Crystal	Case	Theory	Remark	Core-level O 1s binding-energy shift (relative to the mean line inside the amorphous Al2SiO5) [eV]	Initial-state part of the O 1s shift (relative to the mean line inside the amorphous Al2SiO5) [eV]	Final-state (screening) part of the O 1s shift (relative to the mean line inside the amorphous Al2SiO5) [eV]
Al2SiO5 on GaN(0001)	O atom (bonded to 1 Si at 1.59 Å and 1 Ga at 1.84 Å with an angle of 145°; 1.0 Å into the amorphous Al2SiO5 from the interface at the Ga face (0001) of GaN) in a stack	PBEsol ΔSCF on HSE06 geometries	atoms' shifts narrowly missed their lab check; one small model of the interface	-1.17	-0.61	-0.56